DFT results

gas-phase ion-pair dissociation e⁻ + AlH(CF<sub>3</sub>) → Al(CF<sub>3</sub>)⁺ + H⁻ + e⁻; r2SCAN-D4//ωB97X-D3(BJ) (remark: not checked against measurements); thermochemical threshold at 0 K: 9.85 eV
gas-phase reaction e + C<sub>3</sub>F<sub>6</sub> → CF<sub>3</sub>⁺ + C<sub>2</sub>F<sub>3</sub> + 2e, parent molecule: hexafluoropropene; B2GP-PLYP-D3(BJ)//ωB97X-D3(BJ) (remark: this method's mean absolute error is over its lab check's limit); thermochemical threshold at 0 K: 13.70 eV